Task: estimate the PET-OMat-S (machine-learned potential) result for cubic ordered Ga0.25Al0.75N (P-43m) (+1.6% (001) biaxial strain, out-of-plane dimension fixed).
Answer: strain energy 7.120 meV/atom and ⟨σ_∥⟩ (tension positive) 6.303 GPa

Q: What does AM05 give for Ti2HgN2 (P4mm) (at 10 GPa)?
A: The DOS within ~0.2 eV of E_F is 0.392 states/eV per atom.

Q: What does GGA-PBEsol give for a sheet of PbSnO2?
A: The mean 2D Young's modulus is 26.14 N/m.

Q: What does GGA-PBE give for trigonal ordered In0.25Ga0.25Al0.5Sb (P3m1)?
A: The theoretical energy gap is 0.00 eV.

Q: What does GGA-PBEsol give for CsRbSnI6 (F-43m)?
A: The unit cell dimension a is 11.51 Å, the calculated density is 4.785 g/cc and the mean nearest-neighbor separation is 3.136 Å.

Task: estimate the GGA-PBE result for orthorhombic KBiHf2O6 (Pmm2) (under uniaxial strain of +3% in the [100] direction, other dimensions fixed).
Answer: CBM effective mass 1.41 m0

Task: estimate the vdW-DF-cx result for Cd2I3Cl (R-3m) (+0.8% biaxial strain in the (0001) plane).
Answer: mean atomic volume 33.8 A^3/atom

Q: What does MACE-MPA-0 (machine-learned potential) give for rhombohedral Bi2RuScO6 (R3) (remark: without LO-TO splitting)?
A: The maximum zone-center phonon frequency (no LO-TO splitting) is 574 cm^-1.

Q: What does Stillinger-Weber (force field) give for a sheet of WMoS4 (+0.75% biaxial strain in its plane)?
A: The strain energy is 1.431 meV/atom and the mean in-plane stress (σ_xx + σ_yy)/2 (negative in compression) is 1.056 N/m.

Q: What does PW91 give for orthorhombic ordered Zr0.5Ti0.5Ge (Pmmn)?
A: The theoretical energy gap is 0.00 eV.

Task: estimate the GGA-PBEsol result for BaPtSi3 (I4mm) (-0.5% uniaxial strain along [001]).
Answer: mean transverse normal strain 0.144 %

Task: estimate the LAK result for rhombohedral ordered PbS0.2Se0.4Te0.4 (R3m) (+1.2% isotropic strain within the (0001) plane).
Answer: CBM effective mass 0.17 m0